First-principles data

| Compound | Theory | Remark | Result |
|---|---|---|---|
| SnGeSe glass (atomic ratio Sn:Ge:Se = 15:12:73) | r2SCAN+rVV10 | a learned potential made the glass | mean Born charge of Ge 2.47 e; mean Born charge of Se -1.00 e; mean Born charge of Sn 2.91 e |
| Zn–In–Si–Mg–O glass (20.2 at.% Zn, 11.4 at.% In, 6.6 at.% Si, 5.7 at.% Mg and 56.1 at.% O) | r2SCAN+rVV10 | a learned potential made the glass | vibrational specific heat (harmonic, T = 100 K) 0.217 J/(g K); vibrational specific heat (harmonic, T = 150 K) 0.316 J/(g K); vibrational specific heat (harmonic, T = 200 K) 0.391 J/(g K); vibrational specific heat (harmonic, T = 250 K) 0.447 J/(g K); vibrational specific heat (harmonic, T = 300 K) 0.489 J/(g K); vibrational specific heat (harmonic, T = 400 K) 0.543 J/(g K) |
| amorphous Zr63Hf32La5 oxide | r2SCAN+rVV10 | a learned potential made the glass | vibrational specific heat (harmonic, T = 100 K) 0.148 J/(g K); vibrational specific heat (harmonic, T = 150 K) 0.228 J/(g K); vibrational specific heat (harmonic, T = 200 K) 0.290 J/(g K); vibrational specific heat (harmonic, T = 250 K) 0.336 J/(g K); vibrational specific heat (harmonic, T = 300 K) 0.369 J/(g K); vibrational specific heat (harmonic, T = 400 K) 0.411 J/(g K) |
| Bi–Pb–Ba–O glass (19.4 at.% Bi, 16.7 at.% Pb, 9 at.% Ba and 54.9 at.% O) | r2SCAN+rVV10 | a learned potential made the glass | Cahill-Pohl minimum thermal conductivity at 300 K 0.34 W/(m K); high-temperature amorphous limit of thermal conductivity (Cahill–Pohl) 0.34 W/(m K); longitudinal sound velocity 2.27 km/s; transverse sound velocity vt 1.25 km/s |
| Si:H glass (91 at.% Si and 9 at.% H, 2.272 g/cc) | r2SCAN+rVV10 | a learned potential made the glass; this method failed its lab check; its conductivities tend to be low | kAF (T = 600 K) 0.785 W/(m K) |
| amorphous Si68Mg32 oxide | HSE06 | a learned potential made the glass | computed Eg including tail states 5.501 eV |
| Sn–In–Zr–O glass (16.1 at.% Sn, 9.4 at.% In, 9.4 at.% Zr and 65.1 at.% O) | r2SCAN+rVV10 | a learned potential made the glass | mass density 6.30 g/cm³ |
| amorphous As40Se43Te17 | r2SCAN+rVV10 | a learned potential made the glass | mean Born charge of As 1.47 e; mean Born charge of Se -1.28 e; mean Born charge of Te -0.29 e |
| Hf–Sr–O glass (27.3 at.% Hf, 9.1 at.% Sr and 63.6 at.% O) | r2SCAN+rVV10 | a learned potential made the glass; this method failed its lab check; its conductivities tend to be low | kAF (T = 600 K) 0.863 W/(m K) |
| Al–Zr–Ta–O glass (31.4 at.% Al, 5 at.% Zr, 1.9 at.% Ta and 61.8 at.% O) | r2SCAN+rVV10 | a learned potential made the glass | mean Born charge of Al 2.88 e; mean Born charge of O -1.99 e; mean Born charge of Ta 5.13 e; mean Born charge of Zr 4.56 e |
| amorphous Al38B37Si25 oxide | r2SCAN+rVV10 | a learned potential made the glass | vibrational specific heat (harmonic, T = 100 K) 0.282 J/(g K); vibrational specific heat (harmonic, T = 150 K) 0.444 J/(g K); vibrational specific heat (harmonic, T = 200 K) 0.586 J/(g K); vibrational specific heat (harmonic, T = 250 K) 0.706 J/(g K); vibrational specific heat (harmonic, T = 300 K) 0.807 J/(g K); vibrational specific heat (harmonic, T = 400 K) 0.961 J/(g K) |
| amorphous Ta71Ni18Ti11 | r2SCAN | a learned potential made the glass | KG electrical resistivity at 300 K 152 uOhm cm |